DFT results

formula & space group & functional & remark & relative energy E$_{rel}$ (reference: I$\bar{4}$ ordering) [meV atom⁻¹] \\
\hline
Ca1 O6 Sr1 Ti1 Zr1 & P$\bar{4}$2$_1$m & r2SCAN & - & 4.324 \\
Ag2CdSiSe4 & Ama2 & PBE & - & 8.071 \\
Ba1 O6 Sn1 Sr1 Ti1 & P4/nmm & r2SCAN0 & doubtful: it includes the strain energy of another functional's geometry & -8.197 \\
cadmium indium sulfide & Ama2 & PET-OMat-S (machine-learned potential) & - & 17.60 \\
Sn2Ge5Si & Fmm2 & LDA & - & 21.64 \\
Ag2GaAlS4 & Aem2 & r2SCAN+rVV10 & - & 67.10 \\
Zn4SSe2Te & Fmm2 & PBEsol & doubtful: it includes the strain energy of another functional's geometry & -7.367 \\
Ge1 Hg2 Se4 & Aem2 & PBE & doubtful: it includes the strain energy of another functional's geometry & 56.03 \\